First-principles data

Si(100)-(2×1), with one H on each dimer atom, then modified (added HCl: 2.5 per nm²), recoil ejection of H from the surface, kick along the outward normal to the H atom, which has 1 H-Si bond to the surface and lies 0.32 Å below the highest atom, 1.18 nm² cell at 0 K, one trajectory after a recoil of 4.171 eV / r2SCAN molecular dynamics / kinetic energy of H along the surface normal at t = 1.96 fs 3.42 eV / kinetic energy of H along the surface normal at t = 4.27 fs 1.97 eV / kinetic energy of H along the surface normal at t = 7.42 fs 0.83 eV / kinetic energy of H along the surface normal at t = 11.76 fs 0.40 eV / kinetic energy of H along the surface normal at t = 19.39 fs 0.23 eV